Calculated properties

compound, symmetry, case, functional, remark, highest Γ-point phonon frequency [cm^-1]
V6Pd2CuAu, Amm2, -3% uniaxial strain along [001], SevenNet-0 (machine-learned potential), without LO-TO splitting, 318
Al2As5In5P2, #160, -, r²SCAN, without LO-TO splitting, 385
Y3LiNiCuAl3, P-6, -, PBEsol, without LO-TO splitting, 393
Cs2ZrBr5I, I4mm, "+1.6% biaxial strain in the (100) plane, other dimensions held", PBEsol, without LO-TO splitting, 225
Ti2Se, P63/mmc, "-3.6% biaxial strain in the (0001) plane, other dimensions held", SevenNet-l3i5 (machine-learned potential), without LO-TO splitting, 346
AsMnOSc, #129, biaxially strained by -0.5% in the (001) plane, HSE06, doubtful; without LO-TO splitting, 499
Al4S3Se3, #8, -1% [001] uniaxial strain, PET-OMAD-S+D3(BJ) (machine-learned potential), without LO-TO splitting, 501
Cs3F4Tl, #160, biaxially strained by +1% in the (0001) plane, HSE06, without LO-TO splitting, 201